DFT results

compound & space group & theory & result \\
\hline
CdZnSeS & R3m & r²SCAN & effective mass of electrons in the (001) plane 0.15 m_e; electron effective mass along the c axis 0.16 m_e \\
K2RuONBr5 & Pnma & r2SCAN+rVV10 & electron effective mass along the c axis 1.2 m_e; electron effective mass along b 2.4 m_e; effective mass of electrons along the crystallographic a axis 3.8 m_e \\
HfAg$_2$As$_2$O$_6$ & C2/m, No. 12 & r²SCAN & conduction-band effective mass 17° off the bc-plane normal 0.40 m_e; electron effective mass along b 0.58 m_e; effective electron mass at 17° to the c direction 0.83 m_e \\
KBS$_4$O$_{14}$ & Cc, No. 9 & r²SCAN & effective mass of electrons along the crystallographic a axis 0.72 m_e; electron effective mass along b 0.82 m_e; conduction-band effective mass normal to the (001) plane 0.84 m_e \\